First-principles data

Q: What does GGA-PBE give for an ultrathin sheet of Bi2Te2Se?
A: The VBM depth below vacuum is 5.5 eV.

Q: What does GGA-PBE give for an ultrathin sheet of tungsten disulfide (WS2)?
A: The VBM depth below vacuum is 5.7 eV.

Task: estimate the GGA-PBE result for an ultrathin sheet of ordered Mo0.75W0.25S2 (biaxial strain ε∥ = +3.2%).
Answer: VBM depth below vacuum 5.7 eV

Q: What does GGA-PBE give for an ultrathin sheet of Si3C5 (remark: doubtful)?
A: The VBM depth below vacuum is 4.8 eV.

Q: What does GGA-PBE give for an ultrathin sheet of SnSb2Te4?
A: The VBM depth below vacuum is 5.0 eV.

Task: estimate the LDA result for an ultrathin sheet of platinum disulfide (PtS2).
Answer: VBM depth below vacuum 6.5 eV

Q: What does GGA-PBEsol give for an ultrathin sheet of zirconium diselenide (ZrSe2)?
A: The VBM depth below vacuum is 5.5 eV.

Q: What does HSE06@PBE give for a sheet of LiBr?
A: The VBM depth below vacuum is 8.2 eV.

Q: What does GGA-PBEsol give for an ultrathin sheet of Bi3SbTe6?
A: The VBM depth below vacuum is 5.2 eV.

Task: estimate the HSE06@PBE result for a sheet of PbPSe3.
Answer: VBM depth below vacuum 5.9 eV

Q: What does r²SCAN+rVV10 give for an ultrathin sheet of Sn2GeMgO4 (uniaxial Δa/a0 = -0.8%, with a the shortest lattice vector) (remark: doubtful)?
A: The VBM depth below vacuum is 4.8 eV.

Q: What does HSE06@PBE give for a sheet of WMoSe4?
A: The VBM depth below vacuum is 5.3 eV.

Task: estimate the r²SCAN+D3(BJ) result for an ultrathin sheet of aluminum iodide (AlI3) (biaxial strain ε∥ = +1%).
Answer: VBM depth below vacuum 6.6 eV

Q: What does GGA-PBEsol give for an ultrathin sheet of CdPb5O6 (cadmium lead oxide)?
A: The VBM depth below vacuum is 4.6 eV.

Task: estimate the PBE+D3(BJ) result for an ultrathin sheet of Sb2SSeI2 (biaxial strain ε∥ = -3%).
Answer: VBM depth below vacuum 6.0 eV

Q: What does GGA-PBE give for a sheet of MnLa2Se2Te2?
A: The VBM depth below vacuum is 5.9 eV.